NbW3Se8 [Pmm2] | rSCAN (remark: doubtful: it includes the strain energy of another functional's geometry) | formation energy from the elements -0.71 eV per atom
Mg4AsBr4Cl [P-6] | LDA | formation energy from the elements -1.43 eV per atom
NaAlSi [P4/nmm] | MACE-MPA-0 (machine-learned potential) | formation energy from the elements -0.10 eV per atom
TiW3Ge8 [Pm] | r2SCAN (remark: doubtful: it includes the strain energy of another functional's geometry) | formation energy from the elements -0.01 eV per atom